DFT results

adsorbate-free Mo(110), band of the antisymmetric Mo-N stretch of N bonded to two C and two Mo (mixed with the skeletal bend at N bonded to two C and two Mo; one mode per cell) at the reacting site before the step NMe2* → MeN=CH2* + H* (earlier: NMe2 is adsorbed alone), A$_{cell}$ = 1.1 nm² | GGA-PBEsol (remark: such values missed their lab check in r2SCAN+rVV10) | harmonic wavenumber 386 cm-1
(2×1)-reconstructed Ge(100) surface with each dimer atom capped by a single F, etch step (*Ge)GeF3 + F2(g) → *GeF + GeF4(g) (F2 breaking the last Ge-Ge back bond; once the site has reacted with 2 F2), 1.28 nm² slab model | RPBE//r2SCAN+rVV10 (remark: not checked against measurements; may include the relief of strain in an etched pit) | reaction energy (from the separated reactants to the separated products) -5.84 eV
2H-AlN, antisite aluminum on the nitrogen sublattice, net spin moment: 1 μB for charge +3, 0 μB for charge +2, metastable defect configuration for charge +2 | r2SCAN + one-dimensional multiphonon theory with HSE06 coupling (remark: one charge is never the lowest (negative U); the repulsion is overstated; such values missed their lab check badly, and real capture can be far faster) | direct multiphonon capture cross-section at 300 K (hole capture at charge +2) 1.9e-24 cm²
the aqueous cleavage of the Si-O bond of Si(CH3)2(OH)-OH (a cluster model of a low-k organosilicate) by water, 3 further explicit waters, in pure water, an alternative to the lowest path found, direct path with no adduct | PBE0-D3(BJ)/SMD//B3LYP-D4 (remark: this method missed its lab check) | Gibbs energy barrier at 25 °C (largest rise from the reactants or any minimum reached first) 136.6 kJ/mol
ZrSi2 (Cmcm), Re on Zr's site | RPBE on r2SCAN geometries (remark: not checked against measurements) | solution energy (against bulk Re and bulk Zr) 3.21 eV
TiN(001)/m-ZrO$_{2}$(010)/TiN(001) stack, Al on N's site (2.4 Å into the monoclinic ZrO2(010) from the electrode's outer plane; nearest its centre are Al at 0.0 Å, O at 1.8 Å and O at 1.9 Å) in a stack | PBEsol on r2SCAN geometries (remark: atoms' shifts narrowly missed their lab check; one small model of the interface; the stack has a lower, rebuilt form; includes a wider rearrangement of the stack; atoms move off their sites; the stack's own moments are left out) | initial-state Zr 3d binding-energy shift caused by the defect (one atom 3.4 Å from the defect's centre) -0.36 eV | initial-state O 1s binding-energy shift caused by the defect (one atom 3.5 Å from the defect's centre) -0.04 eV | initial-state O 1s binding-energy shift caused by the defect (one atom 3.6 Å from the defect's centre) -0.05 eV
cubic AuAl$_{2}$ (Fm$\bar{3}$m), He at a vacancy trap on the Au sublattice, He coordination: 8 Al + 5 Au | r²SCAN (remark: not checked against measurements; a site further from the vacancy may bind it more) | binding energy of interstitial He to the vacancy (positive if they attract, without zero-point energy) -0.08 eV | binding energy of interstitial He to the vacancy (positive if they attract, with zero-point energy) -0.09 eV
third intermediate in the aqueous cleavage of the Ti-O bond of Ti(OH)3-OTi(OH)3 (a cluster model of TiO2) by HF2⁻ with NH4⁺, 3 further explicit waters, etchant at 1 mol/L, its parts already together, a path on which the metal first binds the new group; at this point: with the bond whole and a new group other than water on the metal | B3LYP-D4/C-PCM | Ti-O distance (bond to the leaving group) 2.037 Å
dissociation of adsorbed SiCl$_{3}$I into adsorbed SiCl$_{3}$ and I on Ni/Si-terminated NiSi(010) (b < a < c setting) | rev-vdW-DF2 (remark: this method missed its lab check) | activation barrier from the adsorbed reactant 0.29 eV | energy of the transition state relative to the gas-phase reactant -0.34 eV
4H-SiC, defect pair of a carbon vacancy and the hydrogen interstitial, hexagonal C site, spin moment 1 μB in charge state +2 and 0 μB in charge state +1, metastable in charge state +1 | HSE (remark: one charge is never the lowest (negative U); such barriers missed their lab check, and real ones can be far lower) | Marcus capture barrier (hole capture at charge +1) 0.01 eV
N$_{2}$O/chlorinated rutile-TiO$_{2}$(110) (Cl_t 2.6 nm⁻², Cl_br 2.6 nm⁻²), molecular adsorption, coverage 0.87 nm⁻² | rev-vdW-DF2//r2SCAN+rVV10 (remark: not checked against measurements; depends on the slab's thickness) | adsorption energy (negative if bound) -0.49 eV
monoclinic HfO$_{2}$ (P2$_{1}$/c), rhodium interstitial, charge state 0, total spin 1/2, approximate point group C1 | r2SCAN on HSE06 geometries (remark: this charge is never the stable one) | net spin on all the Hf atoms -0.02 electrons | net spin on all the O atoms 0.25 electrons | net spin on all the Rh atoms 0.77 electrons
Ga vacancy near the interface of SiO$_{2}$ on the polar faces of GaN, Ga-polar (0001) GaN/SiO$_{2}$ interface 1, 6.0 Å deep in GaN, 4 N neighbours, E$_{F}$ = E$_{VBM}$(GaN), referenced to α-Ga | r²SCAN (remark: one site in one model; the defect moves or rebonds away from this site; not checked against measurements) | formation energy (charge +2) 6.96 eV | formation energy (charge +1) 7.26 eV
amorphous HfO$_{2}$ on an amorphous InGa$_{3}$Zn$_{2}$O$_{8}$ substrate, Ga vacancy with added 2 H (charge +2; spin moment 1 μB; 2.3 Å into the amorphous InGa3Zn2O8 from the interface; nearest its centre are In at 1.5 Å, O at 1.7 Å and O at 1.9 Å) in a stack | PBEsol on HSE06 geometries (remark: atoms' shifts narrowly missed their lab check; one small model of the interface; includes a wider rearrangement of the stack; an unsure alignment; atoms move off their sites; the passivant doesn't stay bonded at the defect) | initial-state O 1s binding-energy shift caused by the defect (one atom 2.9 Å from the defect's centre, the higher in value of 2 sorts there) 0.07 eV | initial-state O 1s binding-energy shift caused by the defect (one atom 3.3 Å from the defect's centre) 0.13 eV | initial-state O 1s binding-energy shift caused by the defect (one atom 3.6 Å from the defect's centre) 2.85 eV | initial-state O 1s binding-energy shift caused by the defect (one atom 3.7 Å from the defect's centre) 0.25 eV | initial-state Zn 2p binding-energy shift caused by the defect (one atom 4.0 Å from the defect's centre) 0.18 eV | initial-state Ga 2p binding-energy shift caused by the defect (one atom 4.2 Å from the defect's centre) -0.10 eV
orthorhombic ordered Mg$_{0.5}$Zn$_{0.5}$O (Pmc2$_{1}$), phosphorus-for-oxygen substitution, chemically ordered alloy, host site 2a with 2 Mg/2 Zn coordination, d$_{avg}$ = 1.98 Å | DD-RSH-CAM (remark: this method missed its lab check on levels) | zero phonon line (hole capture at charge -1) 4.07 eV | relaxation energy (hole capture at charge -1) 0.85 eV | mean phonon energy (hole capture at charge -1) 57 meV | lower bound on the Huang Rhys factor (hole capture at charge -1) 15.0 | classical barrier to nonradiative capture (hole capture at charge -1) 3.03 eV | emission peak if radiative (hole capture at charge -1) 3.22 eV
diamond cubic Si (Fd-3m), Ga on Si's site next to Pt on Si's site, charge 0, spin 1/2, about Cs symmetry, nucleus: Si with 1 Pt at 2.33 Å and 3 Si at 2.35 to 2.39 Å, 2.33 Å from the atom with the most spin, mean of 2 alike | HSE (remark: the isotropic part lacks core polarization) | isotropic ²⁹Si hyperfine coupling a -19.2 MHz | axial ²⁹Si hyperfine coupling b (A∥ = a + 2b) -6.43 MHz